Calculated properties

Q: What does r²SCAN give for a Ti$_{Si}$ center in 4H-SiC (4H structure, k site of the Si sublattice, charge-neutral defect)?
A: The on-site spring constant k$_{min}$ of titanium in the most compliant direction is 21.0 eV/Å², the on-site IFC of Ti (intermediate axis) is 25.8 eV/Å² and the largest eigenvalue of the on-site force-constant matrix of Ti is 25.8 eV/Å².

Q: What does HSE give for a Ti$_{Al}$ center in AlN (charge-neutral, 1 unpaired spin)?
A: The on-site spring constant k$_{min}$ of titanium in the most compliant direction is 15.5 eV/Å², the on-site IFC of Ti (intermediate axis) is 21.1 eV/Å² and the largest eigenvalue of the on-site force-constant matrix of Ti is 21.1 eV/Å².